Simulation summary

formula & case & functional & remark & initial-state O 1s binding-energy shift (relative to its element's mean in the defect-free film) [eV] & initial-state O 1s binding-energy shift (relative to the same atom without the defect) [eV] \\
\hline
amorphous indium gallium zinc oxide with an atomic ratio of In:Ga:Zn = 1:1:2 & O atom (bonded to 1 In, 1 Ga and 2 Zn; to 1 Ga and 2 Zn without the defect; 3.62 Å from the defect) at interstitial H (charge -1; as a hydroxyl; nearest metals Zn at 2.5 Å, Zn at 2.6 Å, Ga at 2.7 Å, In at 2.9 Å and Zn at 3.0 Å) & r²SCAN & not checked against measurements; a learned potential made the glass; metals trap two of the electrons, and in HSE06 such forms are almost never as stable as charge +1; includes a lasting rearrangement of the glass; without the cell's charged background, about 0.2 eV higher per unit of positive charge; with the core hole its sign may differ & 0.22 & -0.25 \\